The (11-20) surface of YCu2As2 (P-3m1) (6.0 Å film) was studied in LDA, where its mean density of states in a window of roughly ±0.2 eV centred on E_F equals 0.667 states/eV per atom. Within optB88-vdW, the (110) surface of HfNbMn2 (Fm-3m) (6.5 Å film) is found to have a mean density of states in a window of roughly ±0.2 eV centred on E_F of 1.066 states/eV per atom, a spin polarisation near the Fermi level of -38.57 % and a largest on-site spin moment of 1.977 Bohr magnetons. Within GAM, rhombohedral YNi4ZnSn2 (11-20) (R-3m) (4.2 Å film) is found to have a mean density of states in a window of roughly ±0.2 eV centred on E_F of 0.904 states/eV per atom. Within HSE06, monoclinic Na2Cu2CrTe4 (010) (C2/m) (4.0 Å film) is found to have a mean density of states in a window of roughly ±0.2 eV centred on E_F of 0.250 states/eV per atom, a spin polarisation near the Fermi level of 94.01 % and a largest on-site spin moment of 3.413 Bohr magnetons. orthorhombic Nb6Mo5Ru (001) (Immm) (20.3 Å film) was studied in r2SCAN+D3(BJ)-ATM, where its mean density of states in a window of roughly ±0.2 eV centred on E_F equals 0.664 states/eV per atom. cubic ScRhPtZn (110) (F-43m) (8.8 Å film) was studied in r²SCAN, where its mean density of states in a window of roughly ±0.2 eV centred on E_F equals 0.419 states/eV per atom. Within HSE06, tetragonal CaGa4 (100) (I4/mmm) (8.6 Å film) is found to have a mean density of states in a window of roughly ±0.2 eV centred on E_F of 0.328 states/eV per atom. monoclinic NbRh (010) (P21/m) (9.1 Å film) was studied in HSE03, where its mean density of states in a window of roughly ±0.2 eV centred on E_F equals 0.889 states/eV per atom. Within r2SCAN+SOC, MgYAl (P-62m) is found to have a mean density of states in a window of roughly ±0.2 eV centred on E_F of 0.220 states/eV per atom. The (110) surface of Ru2GeSi (Fm-3m) (8.4 Å film) was studied in HSE06 (remark: doubtful), where its mean density of states in a window of roughly ±0.2 eV centred on E_F equals 0.282 states/eV per atom. tetragonal CoPtNi3 (I4mm) was studied in TM, where its mean density of states in a window of roughly ±0.2 eV centred on E_F equals 1.352 states/eV per atom, its spin polarisation near the Fermi level equals -72.61 % and its largest on-site spin moment equals 1.804 Bohr magnetons. Within HISS, FeCoNi3 (I4mm) is found to have a mean density of states in a window of roughly ±0.2 eV centred on E_F of 0.306 states/eV per atom, a spin polarisation near the Fermi level of -42.22 % and a largest on-site spin moment of 3.223 Bohr magnetons. Within optB88-vdW, tetragonal BaYBi (100) (I4/mmm) (9.8 Å film) is found to have a mean density of states in a window of roughly ±0.2 eV centred on E_F of 1.178 states/eV per atom. Within LDA, Ti4InC2P (P-6m2) is found to have a mean density of states in a window of roughly ±0.2 eV centred on E_F of 0.514 states/eV per atom. Within r²SCAN, the (10-10) surface of Pt2PdSn6 (P-3m1) (15.7 Å film) is found to have a mean density of states in a window of roughly ±0.2 eV centred on E_F of 0.416 states/eV per atom. An atomically thin sheet of monoclinic Nb2Mo3Se10 (Cm) (2 layers) was studied in rVV10, where its mean density of states in a window of roughly ±0.2 eV centred on E_F equals 0.297 states/eV per atom.